Relaxed structures from a DFT study of the ligand transfer F* + SiCl4 → Cl* + SiFCl3, which hands Cl to a top Hf atom (originally bonded to 5 F and 1 O) on amorphous HfO2 with 6.7 F per nm²

They can include metastable forms and reference structures, such as a clean host or a free molecule. Learned potentials proposed many of the starting structures, and made any amorphous part.

A slab (Cl4F8H6Hf28O55Si), relaxed in r2SCAN+rVV10 with the first 49 atoms held:
102
Lattice="11.0452 0 0 -0.3012 10.8186 0 0 0 30" pbc="T T F"
H 3.936 6.808 6
O 4.147 7.473 6.655
H 0.503 1.544 7.021
H 2.618 3.776 7.005
O 1.034 0.885 7.479
O 1.971 3.436 7.627
H 6.892 8.544 7.691
O 1.544 9.102 7.87
O 9.528 8.735 8.066
Hf 3.057 7.979 8.209
H 4.377 10.627 8.22
O 2.018 6.307 8.3
O 4.565 9.685 8.312
O 6.901 8.257 8.61
Hf -0.088 9.996 8.559
O 10.165 4.413 8.75
Hf 2.333 1.742 8.914
O 4.261 1.958 8.916
Hf 1.026 4.792 8.981
H 6.879 6.044 8.958
O 9.872 0.572 9.287
O 6.962 5.309 9.578
O 7.571 2.533 9.751
Hf 8.725 8.243 9.782
O 1.72 0.124 9.932
Hf 5.617 9.168 10.042
O 1.548 3.061 10.13
Hf 8.717 4.309 10.109
O 3.958 7.954 10.117
Hf 5.618 2.347 10.356
O 9.403 6.454 10.389
O 10.53 9.066 10.431
O 5.564 0.263 10.567
Hf 8.797 1.012 10.78
O 7.66 9.826 10.836
O 0.983 5.385 10.872
O 5.046 4.194 10.951
O 6.887 7.56 10.973
O 9.74 2.813 11.216
Hf 6.206 5.764 11.69
O 1.466 8.172 11.661
Hf 0.733 10.249 11.7
Hf -0.152 6.857 11.828
Hf 0.517 3.438 11.92
O 7.726 4.499 11.956
O 4.279 2.079 12.061
O 6.846 1.814 12.203
Hf 3.387 7.977 12.179
O 5.192 9.052 12.168
O 9.955 0.184 12.26
O 0.98 1.501 12.356
O 4.181 6.146 12.363
Hf 5.16 0.317 12.643
O 10.298 5.042 12.614
O 2.77 10.189 12.573
Hf 7.387 8.709 12.746
Hf 4.035 3.958 12.812
O 9.406 8.121 12.818
O 2.049 4.102 13.197
O 6.864 6.838 13.387
O 6.701 10.462 13.524
Hf 7.389 3.18 13.612
O 5.776 4.394 13.648
O 0.416 9.899 13.731
O 0.404 6.856 13.933
Hf 10.735 1.065 13.995
O 2.97 8.099 14.236
O 8.801 1.777 14.306
O -0.041 3.145 14.257
O 4.412 0.173 14.527
O 3.798 2.748 14.546
Hf 10.303 5.127 14.599
O 8.312 4.736 14.758
Hf 10.126 8.614 14.769
Hf 2.225 10.118 14.753
O 7.87 8.664 14.922
O 1.531 1.187 15.038
O 6.441 1.92 15.059
Hf 1.922 3.3 15.134
Hf 7.801 0.233 15.197
Hf 7.499 6.605 15.243
O 9.523 10.514 15.348
O 3.317 5.203 15.402
Hf 1.9 6.867 15.404
O 9.491 6.819 15.623
F 5.468 7.131 15.728
O 0.855 5.026 15.846
Hf 4.637 1.612 15.924
O 0.946 8.616 15.869
F 5.971 10.732 16.544
F 3.349 0.008 16.635
F 5.22 3.624 16.678
Hf 4.631 5.558 16.785
F 2.899 2.638 16.878
F 6.786 5.634 16.944
F 3.174 7.107 17.051
F 8.266 1.252 17.437
Si 7.568 0.922 18.847
Cl 5.669 1.641 18.875
Cl 4.223 5.262 19.097
Cl 7.362 9.761 19.146
Cl 8.642 1.916 20.217
